Computed values

VMg14CuO16 [No. 47] / r2SCAN+U / nearest neighbours (V–O): 2.02 Å / nearest neighbours (Mg–O): 2.05 Å / nearest neighbours (Cu–O): 2.09 Å
V2Ru3Ge [Cmmm] / r²SCAN / nearest neighbours (Ru–Ge): 2.54 Å / nearest neighbours (V–Ru): 2.58 Å
WPaTl2O6 [No. 225] / r²SCAN / nearest neighbours (W–O): 1.96 Å / nearest neighbours (Pa–O): 2.22 Å / nearest neighbours (Tl–O): 2.96 Å
PdCaSr2Ba [No. 123] / r²SCAN / nearest neighbours (Ca–Pd): 2.94 Å / nearest neighbours (Sr–Pd): 3.06 Å / nearest neighbours (Ba–Sr): 4.25 Å
niobium tin carbide [No. 12] / r²SCAN / nearest neighbours (Nb–C): 2.19 Å / nearest neighbours (Nb–Sn): 2.97 Å
Ru3NpRb2O12 [No. 3] / r²SCAN / nearest neighbours (Ru–O): 1.85 Å / nearest neighbours (Np–O): 2.04 Å / nearest neighbours (Rb–O): 3.02 Å
Pb2Rb2Se2S [No. 12] / r2SCAN+rVV10 / nearest neighbours (Pb–Se): 2.77 Å / nearest neighbours (Pb–S): 2.80 Å / nearest neighbours (Rb–S): 3.27 Å
NiZr2Sc [No. 99] / r²SCAN / nearest neighbours (Zr–Ni): 2.75 Å / nearest neighbours (Sc–Ni): 2.77 Å / nearest neighbours (Zr–Zr): 3.14 Å
RhTl2RbBr6 [No. 14] / r2SCAN+rVV10 / nearest neighbours (Rh–Br): 2.49 Å / nearest neighbours (Tl–Br): 3.21 Å / nearest neighbours (Rb–Br): 3.32 Å
AmNaKF6 [No. 2] / r²SCAN / nearest neighbours (Am–F): 2.19 Å / nearest neighbours (Na–F): 2.22 Å / nearest neighbours (K–F): 2.63 Å
PuHg3S2Cl6 [No. 12] / r2SCAN+rVV10 / nearest neighbours (Hg–S): 2.41 Å / nearest neighbours (Pu–Cl): 2.58 Å
IrFeAcO6 [No. 149] / r2SCAN+U / nearest neighbours (Ir–O): 1.93 Å / nearest neighbours (Fe–O): 2.01 Å / nearest neighbours (Ac–O): 2.52 Å
Ga9Pd2Yb3 [No. 71] / r²SCAN / nearest neighbours (Ga–Ga): 2.54 Å / nearest neighbours (Pd–Ga): 2.62 Å / nearest neighbours (Yb–Ga): 3.04 Å
CuMgP2O7 [P-1] / r2SCAN+U / nearest neighbours (P–O): 1.50 Å / nearest neighbours (Cu–O): 1.90 Å / nearest neighbours (Mg–O): 1.99 Å
HoGdO2Se [No. 156] / r²SCAN / nearest neighbours (Ho–O): 2.25 Å / nearest neighbours (Gd–O): 2.30 Å / nearest neighbours (Ho–Se): 2.96 Å
OsSr2TlO6 [No. 1] / r²SCAN / nearest neighbours (Os–O): 1.79 Å / nearest neighbours (Sr–O): 2.42 Å / nearest neighbours (Tl–O): 2.47 Å
Ni4Ca3As4 [No. 71] / r²SCAN / nearest neighbours (Ni–As): 2.25 Å / nearest neighbours (Ca–As): 3.01 Å / nearest neighbours (Ca–Ni): 3.09 Å
HfPuBa2N4 [No. 99] / r²SCAN / nearest neighbours (Hf–N): 1.98 Å / nearest neighbours (Pu–N): 2.11 Å / nearest neighbours (Ba–N): 2.64 Å
Pd5HgAs [P4/mmm] / r²SCAN / nearest neighbours (Pd–As): 2.49 Å / nearest neighbours (Pd–Hg): 2.84 Å
PbPd2Li [No. 225] / r²SCAN / nearest neighbours (Li–Pd): 2.78 Å / nearest neighbours (Pd–Pb): 2.78 Å
Ir3Rh3V2 [No. 6] / r²SCAN / nearest neighbours (V–Ir): 2.65 Å / nearest neighbours (Rh–Rh): 2.66 Å / nearest neighbours (V–Rh): 2.66 Å
Na3TeF [No. 221] / r²SCAN / nearest neighbours (Na–F): 2.33 Å / nearest neighbours (Na–Te): 3.30 Å
TiMnNa2S4 [No. 10] / r²SCAN / nearest neighbours (Ti–S): 2.47 Å / nearest neighbours (Mn–S): 2.50 Å / nearest neighbours (Na–S): 2.77 Å
AlZn2Fe [No. 119] / r²SCAN / nearest neighbours (Fe–Zn): 2.60 Å / nearest neighbours (Zn–Al): 2.60 Å
CuLaSbO [No. 129] / r²SCAN / nearest neighbours (La–O): 2.38 Å / nearest neighbours (Cu–Sb): 2.61 Å
AgCu4Pd7 [No. 12] / r²SCAN / nearest neighbours (Pd–Cu): 2.65 Å / nearest neighbours (Pd–Pd): 2.66 Å / nearest neighbours (Pd–Ag): 2.72 Å
In5AgRh4 [No. 123] / r²SCAN / nearest neighbours (Rh–In): 2.77 Å / nearest neighbours (Ag–In): 2.99 Å
ZnHfMg [No. 129] / r²SCAN / nearest neighbours (Mg–Zn): 2.80 Å / nearest neighbours (Hf–Zn): 2.88 Å
TiCu4ZnAl2 [I41/amd] / r²SCAN / nearest neighbours (Cu–Al): 2.57 Å / nearest neighbours (Cu–Zn): 2.57 Å / nearest neighbours (Ti–Cu): 2.58 Å
In3Au2IrYGd2 [No. 38] / r²SCAN / nearest neighbours (Ir–In): 2.78 Å / nearest neighbours (Au–In): 2.91 Å / nearest neighbours (Gd–Ir): 3.04 Å / nearest neighbours (Y–Ir): 3.07 Å
PdCa2P [No. 11] / r²SCAN / nearest neighbours (Pd–P): 2.50 Å / nearest neighbours (Ca–Pd): 2.89 Å
C17H12BrFN2O2 [No. 2] / r2SCAN+rVV10 / nearest neighbours (H–N): 1.02 Å / nearest neighbours (C–H): 1.08 Å / nearest neighbours (C–O): 1.22 Å / nearest neighbours (C–C): 1.35 Å / nearest neighbours (C–F): 1.35 Å / nearest neighbours (C–N): 1.36 Å